Computed values

With DFT-PBEsol, we obtain for a (11$\bar{2}$0)-oriented CaMg$_5$As$_4$ surface (#164) (6.4 Å film) a conduction band minimum below the vacuum level of 3.96 eV. Calculations on Ti$_4$H$_7$F (#215) with DFT-PBEsol yield an E$_f$ of -0.77 eV per atom. Calculations on In substituting for Zn (site 5 of 5) in Mg2Zn5S6Se (R3m) (1 in 15) with DFT-PBEsol yield a ΔE$_{sub}$ of 1.66 eV. Calculations on Zr$_4$Ta$_2$Si$_5$ (#12) with AM05 (remark: doubtful: it includes the strain energy of another functional's geometry) yield an E$_f$ of -0.43 eV per atom. With PET-MAD-S 1.6 (machine-learned potential), we obtain for Na$_3$LiCu$_2$As$_2$ (#6) an E$_f$ of -0.48 eV per atom. With DFT-PBEsol, we obtain for a Se$_{\mathrm{Cl}}$ center in KAgOsCl$_6$ (#149) (1 in 18) a ΔE$_{sub}$ of 1.35 eV. With AM05, we obtain for a (001)-oriented Pd$_5$Al$_2$ surface (#15) (7.1 Å film) (remark: doubtful: it includes the strain energy of another functional's geometry) an E$_{surf}$ of 1.86 J/m2. With optPBE-vdW, we obtain for Ca$_3$STe$_2$ (#194) (remark: doubtful: it includes the strain energy of another functional's geometry) an E$_f$ of -1.86 eV per atom. Calculations on WMoS$_3$Se (#2) with HSE06+D3(BJ) yield a calculated widest band gap in the vicinity of the Fermi level of 1.159 eV and a calculated E$_{LUMO}$ − E$_{HOMO}$ of 1.159 eV. With MACE-MPA-0 (machine-learned potential), we obtain for a (100)-oriented Sc$_5$SbSe$_5$ surface (#12) (5.8 Å film) an E$_{surf}$ of 1.22 J/m2. With PET-OMat-S (machine-learned potential), we obtain for a Pt$_{\mathrm{Rh}}$ center (next to 8 Al and 6 Rh) in Rh$_4$CuAl$_3$ (#47) (1 in 16) a ΔE$_{sub}$ of 0.00 eV. Calculations on HfV$_2$Ta$_6$C$_6$ (#71) with PET-OMat-S (machine-learned potential) yield a bulk modulus B$_0$ of 232 GPa. Calculations on the (110) surface of TiRhCu (I4mm) (6.7 Å film) with HSE03 (remark: doubtful: it includes the strain energy of another functional's geometry) yield an E$_{surf}$ of 1.93 J/m2. Calculations on the (110) surface of AuAlS2 (P2/c) (15.7 Å film) with DFT-HSE06 yield a VBM depth below vacuum of 6.77 eV. Calculations on the (100) surface of YTi2Ga2 (I4/mmm) (8.0 Å film) with HISS yield a calculated E$_g$ of 0.00 eV. With PBEsol+SOC, we obtain for a (0001) film of CoPd (about 8 Å thick ({111} on the underlying cubic axes), with Ag for the outermost Pd) a magnetization M of 0.86 μB per atom. With PET-MAD-S 1.6 (machine-learned potential), we obtain for TaV$_3$B$_4$ (#8) a G$_{VRH}$ of 215.4 GPa, a VRH-averaged elastic modulus E of 501.3 GPa, a max. Γ phonon freq. (computed cell) of 757.5 1/cm, a TaB–VB mixing energy (Cmcm endmembers as reference) of 34.99 meV per atom, an isotropic Poisson ratio (VRH) of 0.164 and a longitudinal wave velocity of the polycrystalline aggregate of 8.119 km/s. With HSE12s, we obtain for a Hf$_{\mathrm{Sc}}$ center (8-fold site) in Sc$_5$Ge$_3$ (#193) (1 in 20) a density of electronic states g(E) within roughly 0.4 eV on either side of the Fermi level of 0.465 states/eV per atom. Calculations on a neutral V$_{\mathrm{Ge}}$ center (4-fold site) in SnGe$_3$Si$_2$N$_8$ (#12) (28-atom cell) with DFT-PBEsol (remark: doubtful: the cell isn't fully relaxed) yield a total magnetization of the cell of 0.039 μB and a largest local spin magnetic moment μ$_{spin}$ of 0.395 μB. With DFT-PBEsol, we obtain for a S$_{\mathrm{N}}$ center (site 2 of 2) in Ti$_4$AlN$_3$ (#194) (16.7% S) (remark: doubtful) a total magnetization of the cell of 0.377 μB and a largest local spin magnetic moment μ$_{spin}$ of 0.118 μB. Calculations on a (110)-oriented Sc$_3$Au$_2$Cu surface (#123) (9.4 Å film) with r²SCAN+SOC yield a workfunction of 3.66 eV. With DFT-PBEsol, we obtain for a neutral Pb$_{\mathrm{Te}}$ center (site 2 of 3) in Pb$_7$SeTe$_6$ (#139) (28-atom cell, from the pure elements) (remark: doubtful) a formation energy E$_f$ of 1.62 eV. Calculations on TaMo$_{11}$Ir$_4$ (#1) (middle pair) with DFT-HSE06 yield a density of electronic states g(E) within roughly 0.4 eV on either side of the Fermi level of 0.787 states/eV per atom. Calculations on a neutral Hf$_{\mathrm{Nb}}$ center in TiHf$_2$NbC$_4$ (#160) (32-atom cell) with DFT-HSE06 yield a density of electronic states g(E) within roughly 0.4 eV on either side of the Fermi level of 0.152 states/eV per atom.